DFT results

Pb₁₂Mg₃Te₂S₁₀Se₃ (space group No. 1), large pair separation by HSE06 → minimum distance between the two tellurium atoms 7.742 Å